First-principles data

According to r²SCAN+rVV10 on r²SCAN geometries, one impact of a neutral 50 eV Ar atom on β-Si3N4(0001) functionalized with 6.0 Si–H bonds per nm² and 6.0 NH per nm² (impinging normally, impact parameters 0.10 Å (H, 0.6 Å above the top) and 0.53 Å (N, 0.2 Å below the top), slab 0 K) (remark: not checked against measurements; a longer run might end differently; one trajectory, not a mean) has a net energy change of the relaxed slab plus any departed species at rest, relative to the pristine slab and the free projectile of 9.80 eV.
At the DFT-HSE06 level, interstitial F next to interstitial O in zinc-blende SiGe (space group F-43m) (an ordered alloy, charge 0, spin 1/2, about Cs symmetry, nucleus: Si with 4 Ge at 2.39 to 2.43 Å and 1 F at 2.70 Å, 6.13 Å from the atom with the most spin, mean of 2 alike) (remark: this charge is never the stable one; sensitive to the k-mesh; the isotropic part lacks core polarization) shows a Fermi-contact hyperfine coupling a for silicon-29 of -8.73 MHz and an A_dip(²⁹Si) (A∥ = A_iso + 2A_dip) of -2.85 MHz.
According to DFT-r2SCAN, interstitial B in ZrN (space group Fm-3m) (most stable site, B takes a site of N and pushes that atom out, B next to 1 N, host N displaced off the lattice sites) has a closest B-N contact of 1.47 Å and a B offset from the closest perfect-lattice N position (a vacancy) of 0.07 Å.
At the binary-encounter-Bethe (BEB) theory on G0W0 levels//ωB97X-D3(BJ) level, gaseous NiF(iPr-amd) (name: (N,N'-diisopropylacetamidinato)fluoronickel) (remark: not checked against measurements) shows a total electron-impact ionization cross section at 10 eV of 0.296 Å², a total electron-impact ionization cross section at 12 eV of 0.856 Å², a total electron-impact ionization cross section at 15 eV of 3.19 Å², a total electron-impact ionization cross section at 20 eV of 9.12 Å², a total electron-impact ionization cross section at 30 eV of 18.4 Å² and a total electron-impact ionization cross section at 50 eV of 27.0 Å².
According to B2GP-PLYP-D3(BJ)//ωB97X-D3(BJ), the gas-phase dissociative electron attachment e⁻ + LaCl2(OSiMe3) → LaCl2 + OSiMe3⁻ (remark: not checked against measurements) has a 0 K thermochemical limit for the reaction of 2.82 eV.
According to DFT-HSE06, a Zr–vacancy defect pair (Zr_Ga–Va_Ga) in β-Ga2O3 (on two Ga sites with 4 and 6 O neighbours (mean bond lengths 1.84 and 2.00 Å, respectively), total moment 1 μB at q = -1 and 0 μB at q = -2, metastable geometry at q = -1 and -2) (remark: one charge is never the lowest (negative U); the host also self-traps holes; such values missed their lab check) has a 0 K emission peak width (FWHM) for capture of a VBM hole by the -2 charge state of 0.54 eV.
At the DFT-r2SCAN level, a Ga atom (bonded to 4 O; 3.21 Å from the defect) at an O vacancy with one H 3.0 Å away (charge -1; as H on metal; the missing O was bonded to 2 Ga and 2 Zn; the metals nearest to the vacant site are Ga at 1.1 Å, Ga at 1.7 Å, Zn at 2.5 Å, Ga at 3.2 Å and Zn at 3.4 Å) in amorphous Ga-Zn-O with Ga:Zn = 2:1 (remark: such values missed their lab check; a learned potential made the glass; metals trap two of the electrons; includes a lasting rearrangement of the glass) shows a gallium-71 quadrupolar coupling C_Q of 14.3 MHz and an EFG tensor asymmetry of 0.63.
At the r²SCAN+rVV10 level, InMe3 adsorbed on GaN(10-10), with one NH2 on each top Ga and one H on each top N (molecularly adsorbed at 1.01 per nm²) shows a shortest In(adsorbate)-N(surface) bond length of 2.35 Å and a largest change in In–C bond distance upon adsorption of 0.030 Å.
According to DFT-PBEsol, the band of the antisymmetric C-H stretch of CH3 bonded to Si (6 modes per cell) at the reacting site before the step O-SiMe3* + BCl3 → O-BCl2* + SiMe3Cl (earlier: SiMe3(NMe2) binds at O-H and loses NMe2 as HNMe2) on Q³ α-cristobalite SiO2(101) surface (4.9 SiOH nm⁻²) (1.6 nm² supercell) (remark: not checked against measurements; rough, from few k-points) has an IR band intensity per simulation cell (sum over both field directions parallel to the surface) of 15 km/mol.
At the RPBE level, regular network Si-O bond near the interface of a-SiO2 with an a-Al2O3 overlayer (0.4 Å into the amorphous Al2O3 from interface 1, total charge 0, reaction: Si-O + H2 → Si-H + H-O) (remark: one path at one site in one model; not checked against measurements) shows an energy of reaction (final minus initial state) of 0.62 eV.
According to transition-state theory on RPBE//r²SCAN+rVV10, the etch step *NiCl + *Cl → NiCl2(g) (the Ni is an adatom, and takes Cl from the terrace) on Ni(111) with 1.2 Cl per nm² on its terrace (0.83 nm² cell) (remark: not checked against measurements; a higher saddle may lie on the way; the products lie above the transition state) has a log10[k(25 °C)/s⁻¹] for crossing the barrier of 10.3, a log10[k(250 °C)/s⁻¹] for crossing the barrier of 11.4 and a log10[k(600 °C)/s⁻¹] for crossing the barrier of 12.0.
According to HSE06 (partly with r²SCAN force constants) + T-matrix and Boltzmann transport, Au at the In position in ZnInGaO4 (space group R3m) (ordered structural model, uncharged defects at 1 × 10²⁶ m⁻³, orientation-averaged) (remark: the same calculation in r2SCAN missed its lab check; the real, disordered material conducts heat much less well) has a lattice thermal conductivity at 300 K with defect scattering from the mass difference only of 22.1 W/mK and a κL (300 K, defect IFC perturbation only) of 22.3 W/mK.
According to DFT-HSE06, interstitial O near the polar-face SiO2/4H-SiC interfaces, model 3 (0.7 Å into the amorphous SiO2 from interface 1, the Si face, (0001), of 4H-SiC against SiO2, bonded to 1 C + 1 Si at charge +2, bonded to 2 Si at charge -2) (remark: one site in one model; a metastable level; this method missed its lab check; includes rebonding) has an optical charge-transition level from charge +1 to 0, relative to the 4H-SiC VBM of 1.72 eV, an energy gained by relaxing the defect in charge state 0 from the geometry of charge state +1 of 1.43 eV and a 1D configuration coordinate offset ΔQ, charge states +1/0 of 2.3 amu^½ Å.
According to DFT-HSE06, an O–H defect pair (O_N–H_i) in wurtzite AlN (M_tot = 1 μ_B at q = +1, M_tot = 0 μ_B at q = 0) (remark: one charge is never the lowest (negative U); such values missed their lab check) has an energy released on relaxing charge state +1 from the equilibrium geometry of charge state 0 to its own of 1.21 eV, a Huang–Rhys factor on the q = +1 potential energy surface, starting from the q = 0 structure of 18, an effective vibrational energy ħΩ of the charge +1 state along the +1/0 configuration coordinate of 62 meV, an energy released on relaxing charge state 0 from the equilibrium geometry of charge state +1 to its own of 1.58 eV, a Huang–Rhys factor on the q = 0 potential energy surface, starting from the q = +1 structure of 20 and an effective vibrational energy ħΩ of the charge 0 state along the +1/0 configuration coordinate of 74 meV.
At the one-shot HSE06 on r²SCAN+rVV10 orbitals and geometries level, a vacuum-separated ZrO2 (-111) slab containing 6 cation layers and constructed from the monoclinic structure (space group P21/c) (Zr-site Mg doping at mid-thickness, 1 Mg and 1 vacant O site per 44 Å² of film, uncapped) (remark: not checked against measurements) shows a Mg incorporation energy from rock salt MgO with monoclinic ZrO2 formed of 1.899 eV per Mg.
At the rev-vdW-DF2 level, an ordered monolayer of the phosphonic acid C11H25O3P (R-PO(OH)2 → RPO3H* + ½ H2, R = undecyl) on bare Pt(111) (5 molecules per nm², 1 per cell) (remark: not checked against measurements; includes a rearrangement of the surface) shows a per-molecule reaction energy ΔEr (from the uncoated surface and gaseous reactant, ΔEr < 0 favorable) of -1.64 eV and a ΔE_rxn per unit area (vs uncoated surface + gas, negative if exothermic) of -8.2 eV/nm².
According to DFT-r2SCAN, an O atom (bonded to 1 In and 2 Zn; to 2 In and 2 Zn without the defect; 2.84 Å from the defect) at an O vacancy with one H 2.2 Å away (charge -1; as H on metal; the missing O was bonded to 1 In and 2 Ga; the metals nearest to the vacant site are Ga at 1.0 Å, Ga at 1.8 Å, In at 2.7 Å, In at 3.0 Å and Zn at 3.4 Å) in a-InGaZnO (In:Ga:Zn = 2:1:1) (remark: such values missed their lab check; a learned potential made the glass; metals trap two of the electrons, and in HSE06 such forms are almost never as stable as charge +1) has a nuclear quadrupole coupling constant C_Q of ¹⁷O of 4.47 MHz and an EFG tensor asymmetry of 0.09.
According to DFT-r2SCAN, the pair formed by an off-center F_Ir substitutional defect and an interstitial C atom in Ir (space group Fm-3m) (108-site supercell, C–F distance 1.36 Å, 4 shared host neighbors, C coordinated by 4 Ir and F by 12 Ir) (remark: not checked against measurements; may include binding to the vacancy beside F; the interaction reaches far, so further shells and periodic images may matter) has a pair binding energy (positive when binding is favorable) of 1.458 eV.
According to PBEsol on r²SCAN+rVV10 geometries, the short-circuited TiN(111)/Pca2_1-HfO2(001)/TiN(111) heterostructure with each electrode terminated by its Ti plane (8 cation planes thick, rock-salt TiN strained to fit the film, abrupt single-domain model, polarization counted from cubic fluorite, with 1 O removed for each outermost cation at its top interface, polarized toward the top interface) (remark: not checked against measurements; electrons in the film probably pin an interface's barrier) has a change in electron barrier height at the top interface relative to the stoichiometric interface of -0.78 eV.
According to HISS, V_O near the interfaces of a ZrO2/SiO2 bilayer on Si(001) (1.8 Å into the amorphous ZrO2 from interface 3, the second interface of SiO2 with ZrO2, at a site bonded to 3 Zr, Fermi level at the VBM of Si, against O2 molecules) (remark: one site in one model; a lower structure may be missing; not checked against measurements) has a defect formation energy in charge state +2 of 4.30 eV.
According to harmonic transition-state theory on r²SCAN+rVV10//rev-vdW-DF2, bond scission in adsorbed SiBr3CH3 yielding SiBr2CH3* + Br* on the Si/Ti-terminated (131) plane of the C54 polymorph of TiSi2 (Miller indices for a < b < c) (remark: the same calculation in rev-vdW-DF2 missed its lab check on barriers) has a log10 of the forward rate coefficient in s⁻¹ at 200 °C of 11.5, a log10 of the forward rate coefficient in s⁻¹ at 300 °C of 11.8, a log10 of the forward rate coefficient in s⁻¹ at 400 °C of 12.0, a base-10 logarithm of the per-site reverse rate constant in s⁻¹ at 300 °C and unit coverages of -8.9 and a common logarithm of the reaction probability per molecule striking the surface from the gas at 300 °C of 0.0.
According to r²SCAN molecular dynamics, one impact of a neutral 50 eV Ar atom on W(110) without adsorbates (projectile launched 55° from the normal, aimed to miss one top-layer tungsten atom by 1.28 Å and another by 1.59 Å, 0 K substrate, depths taken from the highest host atom, negative above it) (remark: one trajectory, not a mean) has a kinetic energy of the projectile at t = 102.4 fs of 44.99 eV.
At the LAK ΔSCF on r²SCAN geometries level, a Ga atom (neighbours O at 1.92, 1.93, 1.98 and 2.06 Å; H at 1.66 Å; nearest metal Zn at 2.88 Å; 1.66 Å from the defect) at an O vacancy holding one H (charge +1; as H on metal; the missing O was bonded to 1 In, 1 Ga and 1 Zn; nearest metals Zn at 2.0 Å, Ga at 2.0 Å, In at 2.9 Å, Ga at 3.1 Å and Ga at 3.2 Å) in a-InGaZnO (In:Ga:Zn = 1:2:1) (remark: not checked against measurements; a learned potential made the glass; without the cell's charged background, about 0.2 eV higher per unit of positive charge) shows an EB(Ga 2p) − ⟨EB(Ga 2p, defect-free film)⟩ of 0.43 eV.
According to ωB97M-V/SMD//B3LYP-D4, the aqueous oxidation of the Ge-Ge bond of Ge(GeH3)2(OH)-GeH3 (a cluster model of germanium) by peracetic acid with HF (3 further explicit waters, etchant at 1 mol/L, its parts already together, multistep oxidation) (remark: this method missed its lab check; probably too high, as this functional overestimates saddles with a long O-O bond) has an electronic energy of the second transition state relative to the separated reactants (2 Ge-O bonds form, Ge-Ge breaks and O-O breaks) of 53.3 kJ/mol.